Calculated properties

At the rev-vdW-DF2 level, 2H-tungsten(IV) telluride in P6<sub>3</sub>/mmc, hexagonal shows a mean atomic volume of 25 Å^3/atom.